With DFT-r2SCAN, we obtain for the 99Ru Mössbauer parameters of Hf₄Fe₃Ru (space group P4/mmm) a Ru Mössbauer isomer shift with respect to ruthenium metal of -0.04 mm/s, a ruthenium nuclear quadrupole coupling e²Qq of 0.04 mm/s, a ruthenium electric field gradient (V_zz) of 0.57 ×10²¹ V/m² and an electric field gradient asymmetry η at the ruthenium nucleus of 0.00.
Calculations on the 99Ru Mössbauer parameters of NiRuSe₄ (space group P2₁/c) with DFT-r2SCAN yield a Ru Mössbauer isomer shift with respect to ruthenium metal of -0.56 mm/s, a ruthenium nuclear quadrupole coupling e²Qq of -0.33 mm/s, a ruthenium electric field gradient (V_zz) of -4.30 ×10²¹ V/m² and an electric field gradient asymmetry η at the ruthenium nucleus of 0.28.
With DFT-r2SCAN, we obtain for the 99Ru Mössbauer spectrum of RuRh5Ga6 (space group Immm) a Ru Mössbauer isomer shift with respect to ruthenium metal of -0.66 mm/s and a ruthenium nuclear quadrupole coupling e²Qq of 0.05 mm/s.
Calculations on the 99Ru Mössbauer parameters of La₂RuN₃ (space group Immm) with DFT-r2SCAN yield a Ru Mössbauer isomer shift with respect to ruthenium metal of 0.01 mm/s, a ruthenium nuclear quadrupole coupling e²Qq of 1.23 mm/s, a ruthenium electric field gradient (V_zz) of 15.9 ×10²¹ V/m² and an electric field gradient asymmetry η at the ruthenium nucleus of 0.57.
With DFT-r2SCAN, we obtain for the 99Ru Mössbauer spectrum of RuSi64 (space group P-43m) a Ru Mössbauer isomer shift with respect to ruthenium metal of -0.75 mm/s, a ruthenium nuclear quadrupole coupling e²Qq of 0.01 mm/s, a ruthenium electric field gradient (V_zz) of 0.09 ×10²¹ V/m² and an electric field gradient asymmetry η at the ruthenium nucleus of 0.00.
Calculations on the 99Ru Mössbauer parameters of CrRuIr₂ (space group P4/mmm) with DFT-r2SCAN yield a Ru Mössbauer isomer shift with respect to ruthenium metal of -0.06 mm/s, a ruthenium nuclear quadrupole coupling e²Qq of -0.12 mm/s, a ruthenium electric field gradient (V_zz) of -1.50 ×10²¹ V/m² and an electric field gradient asymmetry η at the ruthenium nucleus of 0.00.
With DFT-r2SCAN, we obtain for the 99Ru Mössbauer parameters of YbRuIrSi₂ (space group I4̄m2) a Ru Mössbauer isomer shift with respect to ruthenium metal of -0.34 mm/s, a ruthenium nuclear quadrupole coupling e²Qq of 0.18 mm/s, a ruthenium electric field gradient (V_zz) of 2.36 ×10²¹ V/m² and an electric field gradient asymmetry η at the ruthenium nucleus of 0.00.
Calculations on the 99Ru Mössbauer parameters of CoRuAlSi (space group Pmmm) with DFT-r2SCAN yield a Ru Mössbauer isomer shift with respect to ruthenium metal of -0.36 mm/s, a ruthenium nuclear quadrupole coupling e²Qq of 0.12 mm/s, a ruthenium electric field gradient (V_zz) of 1.53 ×10²¹ V/m² and an electric field gradient asymmetry η at the ruthenium nucleus of 0.00.
Calculations on the 99Ru Mössbauer spectrum of FeRuPtGa (space group F-43m) with DFT-r2SCAN yield a Ru Mössbauer isomer shift with respect to ruthenium metal of -0.56 mm/s and a ruthenium nuclear quadrupole coupling e²Qq of 0.00 mm/s.
Calculations on the 99Ru Mössbauer parameters of skutterudite CeRu₄As₁₂ with DFT-r2SCAN yield a Ru Mössbauer isomer shift with respect to ruthenium metal of -0.37 mm/s, a ruthenium nuclear quadrupole coupling e²Qq of 0.48 mm/s, a ruthenium electric field gradient (V_zz) of 6.18 ×10²¹ V/m² and an electric field gradient asymmetry η at the ruthenium nucleus of 0.00.
With DFT-r2SCAN, we obtain for the 99Ru Mössbauer parameters of Ca₂Ru₂Zn (space group Immm) a Ru Mössbauer isomer shift with respect to ruthenium metal of 0.14 mm/s, a ruthenium nuclear quadrupole coupling e²Qq of 1.54 mm/s, a ruthenium electric field gradient (V_zz) of 19.9 ×10²¹ V/m² and an electric field gradient asymmetry η at the ruthenium nucleus of 0.05.
With r2SCAN+rVV10, we obtain for the 99Ru Mössbauer parameters of C₁₅H₁₅O₂RuS (space group P1̄) a Ru Mössbauer isomer shift with respect to ruthenium metal of -0.28 mm/s, a ruthenium nuclear quadrupole coupling e²Qq of 0.89 mm/s, a ruthenium electric field gradient (V_zz) of 11.4 ×10²¹ V/m² and an electric field gradient asymmetry η at the ruthenium nucleus of 0.88.
Calculations on the 99Ru Mössbauer parameters of YScMgRu (space group P4mm) with DFT-r2SCAN yield a Ru Mössbauer isomer shift with respect to ruthenium metal of -0.05 mm/s, a ruthenium nuclear quadrupole coupling e²Qq of 0.32 mm/s, a ruthenium electric field gradient (V_zz) of 4.07 ×10²¹ V/m² and an electric field gradient asymmetry η at the ruthenium nucleus of 0.00.
With DFT-r2SCAN, we obtain for the 99Ru Mössbauer spectrum of Mn2RuGe (space group F-43m) a Ru Mössbauer isomer shift with respect to ruthenium metal of -0.40 mm/s, a ruthenium nuclear quadrupole coupling e²Qq of 0.02 mm/s, a ruthenium electric field gradient (V_zz) of 0.26 ×10²¹ V/m² and an electric field gradient asymmetry η at the ruthenium nucleus of 0.00.
With DFT-r2SCAN, we obtain for the 99Ru Mössbauer parameters of ScRuSn₄ (space group I4/mcm) a Ru Mössbauer isomer shift with respect to ruthenium metal of -0.59 mm/s, a ruthenium nuclear quadrupole coupling e²Qq of -0.13 mm/s, a ruthenium electric field gradient (V_zz) of -1.63 ×10²¹ V/m² and an electric field gradient asymmetry η at the ruthenium nucleus of 0.00.
Calculations on the 99Ru Mössbauer parameters of Co₃RuAl₄ (space group P4/mmm) with DFT-r2SCAN yield a Ru Mössbauer isomer shift with respect to ruthenium metal of -0.34 mm/s, a ruthenium nuclear quadrupole coupling e²Qq of 0.18 mm/s, a ruthenium electric field gradient (V_zz) of 2.38 ×10²¹ V/m² and an electric field gradient asymmetry η at the ruthenium nucleus of 0.91.
With DFT-r2SCAN, we obtain for the 99Ru Mössbauer parameters of YRuBN (space group P4/nmm) a Ru Mössbauer isomer shift with respect to ruthenium metal of 0.05 mm/s, a ruthenium nuclear quadrupole coupling e²Qq of 0.46 mm/s, a ruthenium electric field gradient (V_zz) of 5.92 ×10²¹ V/m² and an electric field gradient asymmetry η at the ruthenium nucleus of 0.00.
Calculations on the 99Ru Mössbauer spectrum of Zr3Ru2In (space group P4/mmm) with DFT-r2SCAN yield a Ru Mössbauer isomer shift with respect to ruthenium metal of 0.02 mm/s, a ruthenium nuclear quadrupole coupling e²Qq of 0.27 mm/s, a ruthenium electric field gradient (V_zz) of 3.50 ×10²¹ V/m² and an electric field gradient asymmetry η at the ruthenium nucleus of 0.00.
Calculations on the 99Ru Mössbauer parameters of CaLaRu₂Si₂ (space group P4mm) with DFT-r2SCAN yield a Ru Mössbauer isomer shift with respect to ruthenium metal of -0.29 mm/s, a ruthenium nuclear quadrupole coupling e²Qq of 0.55 mm/s, a ruthenium electric field gradient (V_zz) of 7.09 ×10²¹ V/m² and an electric field gradient asymmetry η at the ruthenium nucleus of 0.35.
Calculations on the 99Ru Mössbauer parameters of RuRhPt₆ (space group P4/mmm) with DFT-r2SCAN yield a Ru Mössbauer isomer shift with respect to ruthenium metal of -0.39 mm/s, a ruthenium nuclear quadrupole coupling e²Qq of -0.08 mm/s, a ruthenium electric field gradient (V_zz) of -1.07 ×10²¹ V/m² and an electric field gradient asymmetry η at the ruthenium nucleus of 0.96.
Calculations on the 99Ru Mössbauer parameters of Zr₃Ru₂Pd (space group P4/mmm) with DFT-r2SCAN yield a Ru Mössbauer isomer shift with respect to ruthenium metal of 0.01 mm/s, a ruthenium nuclear quadrupole coupling e²Qq of 0.10 mm/s, a ruthenium electric field gradient (V_zz) of 1.29 ×10²¹ V/m² and an electric field gradient asymmetry η at the ruthenium nucleus of 0.00.
With DFT-r2SCAN, we obtain for the 99Ru Mössbauer parameters of ScMgRu₄Ga₂ (space group P4/mmm) a Ru Mössbauer isomer shift with respect to ruthenium metal of -0.49 mm/s, a ruthenium nuclear quadrupole coupling e²Qq of -0.16 mm/s, a ruthenium electric field gradient (V_zz) of -2.05 ×10²¹ V/m² and an electric field gradient asymmetry η at the ruthenium nucleus of 0.58.
With DFT-r2SCAN, we obtain for the 99Ru Mössbauer parameters of Rb₂RuF₈ (space group C2/m) a Ru Mössbauer isomer shift with respect to ruthenium metal of 0.08 mm/s, a ruthenium nuclear quadrupole coupling e²Qq of -0.23 mm/s, a ruthenium electric field gradient (V_zz) of -2.92 ×10²¹ V/m² and an electric field gradient asymmetry η at the ruthenium nucleus of 0.21.
Calculations on the 99Ru Mössbauer parameters of La₆NiRuIn₂ (space group R3̄) with DFT-r2SCAN yield a Ru Mössbauer isomer shift with respect to ruthenium metal of 0.28 mm/s, a ruthenium nuclear quadrupole coupling e²Qq of 0.06 mm/s, a ruthenium electric field gradient (V_zz) of 0.80 ×10²¹ V/m² and an electric field gradient asymmetry η at the ruthenium nucleus of 0.02.